Simulation summary

interstitial O near the interface of amorphous HfO2 on amorphous InGa3Zn2O8, 0.7 Å into the amorphous HfO2 from interface 1, bonded to 2 O at charge +2, bonded to 2 Hf + 2 Zn at charge -2
functional: r²SCAN
remark: one site in one model; a metastable level in HSE06; the glass itself may hold the carrier; includes a wider rearrangement of the stack; the same calculation in HSE06 missed its lab check
transition level above valence band of amorphous InGa3Zn2O8 (-1/-2): 0.78 eV

C on O's site near the interface of amorphous Al2O3 on amorphous InGa3Zn2O8, 1.0 Å into the amorphous InGa3Zn2O8 from interface 1
functional: TASK
remark: one site in one model; a metastable level in HSE06; the glass itself may hold the carrier; includes a wider rearrangement of the stack; the same calculation in HSE06 missed its lab check
transition level above valence band of amorphous InGa3Zn2O8 (+3/+2): 1.95 eV
transition level above valence band of amorphous InGa3Zn2O8 (+2/+1): 1.79 eV
transition level above valence band of amorphous InGa3Zn2O8 (+1/0): 2.09 eV
transition level above valence band of amorphous InGa3Zn2O8 (0/-1): 2.33 eV